DFT results

BaSrTiSnO6 in I-4 by PBEsol0 (remark: doubtful: it includes the strain energy of another functional's geometry) => energy of mixing from Sr2TiSnO6 and Ba2TiSnO6 in the I4/m structure 9.831 meV/atom